DFT results

WC predicts that the (001) surface of Hf4AuS8 (F-43m) (10.4 Å film) has a N(E) within ~0.2 eV of EF of 0.259 states/eV per atom. DFT (PBEsol) predicts that ScAuZnIn (F-43m, no. 216) (remark: doubtful) has a N(E) within ~0.2 eV of EF of 0.354 states/eV per atom and a mean carrier speed at the Fermi energy of 7.233 10⁵ m/s. hybrid DFT (HSE06) predicts that a (001) slab of Au3Ag2In (P2/m, no. 10) (12.8 Å slab) (remark: doubtful: the k-mesh, or the interpolation on it, may be too coarse) has a N(E) within ~0.2 eV of EF of 0.220 states/eV per atom. N12 predicts that the (001) surface of Hf2Pt3 (I4/mmm) (21.8 Å film) has a N(E) within ~0.2 eV of EF of 0.681 states/eV per atom. DFT-LDA predicts that a (10-10) slab of TiV2 (P63/mmc, no. 194) (8.7 Å slab) has a N(E) within ~0.2 eV of EF of 1.542 states/eV per atom. hybrid DFT (HSE06) gives a (11-20) slab of AgZn2Ga (R3m, no. 160) (4.4 Å slab) a N(E) within ~0.2 eV of EF of 0.300 states/eV per atom. DFT-LDA gives a (100) slab of MgNiIn (Pnma, no. 62) (12.8 Å slab) a N(E) within ~0.2 eV of EF of 0.618 states/eV per atom. TM gives a (10-10) slab of HfZr2C3 (P-3m1, no. 164) (8.5 Å slab) a N(E) within ~0.2 eV of EF of 0.579 states/eV per atom. hybrid DFT (HSE06) predicts that the (110) surface of Au3InSb2 (I4/mmm) (5.6 Å film) has a N(E) within ~0.2 eV of EF of 0.485 states/eV per atom. DFT (r2SCAN) predicts that a (110)-cut slab of WRh (slab thickness ca. 8 Å, Miller indices {100} in the underlying cubic lattice, Ir substitution at the outermost Rh positions) has a N(E) within ~0.2 eV of EF of 0.945 states/eV per atom. DFT (r2SCAN) gives a (010) slab of Ti7Rh (Immm, no. 71) (11.2 Å slab) a N(E) within ~0.2 eV of EF of 1.395 states/eV per atom. hybrid DFT (HSE06) gives a (100) film of PdAg3 (about 12 Å thick ({0001} on the underlying hexagonal axes), with Au for the outermost Ag) a N(E) within ~0.2 eV of EF of 0.206 states/eV per atom. DFT (r2SCAN) gives a (001) slab of Ta2W3Si10 (C2/m, no. 12) (10.2 Å slab) a N(E) within ~0.2 eV of EF of 0.342 states/eV per atom. DFT-LDA gives the (11-20) surface of FePd3 (R-3m) (4.1 Å film) a N(E) within ~0.2 eV of EF of 0.996 states/eV per atom, a spin polarisation near the Fermi level of -37.39 % and a max. atomic spin moment ms of 3.231 μ_B. BEEF-vdW gives Zr3AlN (Cmcm, no. 63) a N(E) within ~0.2 eV of EF of 0.613 states/eV per atom. HSEsol gives a (100) slab of ScCoNiGe2 (I-4m2, no. 119) (3.8 Å slab) a N(E) within ~0.2 eV of EF of 0.220 states/eV per atom and a spin polarisation near the Fermi level of 67.71 %. DFT-LDA gives a (110) slab of Zr4CrZn3 (P4/mmm, no. 123) (6.9 Å slab) a N(E) within ~0.2 eV of EF of 1.040 states/eV per atom, a spin polarisation near the Fermi level of -7.17 % and a max. atomic spin moment ms of 1.415 μ_B. hybrid DFT (HSE06) gives a (100) slab of CaCoMnGe2 (I-4m2, no. 119) (3.9 Å slab) a N(E) within ~0.2 eV of EF of 0.249 states/eV per atom, a spin polarisation near the Fermi level of 85.14 % and a max. atomic spin moment ms of 4.073 μ_B. hybrid DFT (HSE06) predicts that a (110)-cut slab of SrLa4Ag5 (thickness ≈ 8 Å, Au substituted for the outermost Ag) has a N(E) within ~0.2 eV of EF of 0.711 states/eV per atom. hybrid DFT (HSE06) gives a (010) slab of Ta2Ni2GeSi (Pmc21, no. 26) (14.1 Å slab) a N(E) within ~0.2 eV of EF of 0.490 states/eV per atom. r2SCAN+SOC predicts that ScAuAgGa (F-43m, no. 216) has a N(E) within ~0.2 eV of EF of 0.352 states/eV per atom and a mean carrier speed at the Fermi energy of 6.459 10⁵ m/s. hybrid DFT (HSE06) gives the (110) surface of RuRhAl2 (Fm-3m) (6.3 Å film) (remark: doubtful) a N(E) within ~0.2 eV of EF of 0.368 states/eV per atom. DFT (PBEsol) predicts that Zr2Ge (I4/mmm, no. 139) has a N(E) within ~0.2 eV of EF of 0.553 states/eV per atom, a GH of 64.46 GPa, a Young's modulus E in the Hill approximation of 165.7 GPa, a C11 of 176.8 GPa, a C12 of 132.2 GPa and a C13 of 66.75 GPa. SOGGA gives the (110) surface of Ti3WNi2 (P4/mmm) (8.7 Å film) a N(E) within ~0.2 eV of EF of 1.391 states/eV per atom.